Calculated properties

We ran DFT-r2SCAN on monoclinic MgZn<sub>3</sub>S<sub>4</sub> [Pm] and found that its slope of ω(P) for the highest-energy phonon is 7.6 cm-1/GPa, its Grüneisen parameter γ<sub>i</sub> of the highest-wavenumber mode is 1.50, its minimum Grüneisen coefficient of vibrational modes with wavenumbers of at least 50 cm-1 is -1.2 and its K<sub>0</sub> is 73 GPa.